DFT results

* hydroxylated (101) face of α-cristobalite SiO<sub>2</sub> with 4.9 OH nm⁻² present as single silanols, band of the bend of OH bonded to Si (mixed with the motion of the slab's own bonds; Si-O stretch of OH bonded to Si; 2 modes per cell) at the reacting site before the step O-HfCl3* + H2O → O-HfCl2(OH)* + HCl (earlier: HfCl4 binds at O-H and loses Cl as HCl), 1.6 nm² surface cell: DFT (PBEsol) (remark: not checked against measurements; less sure, as it couples to atoms that were held) IR intensity per cell with the field normal to the surface 120 km/mol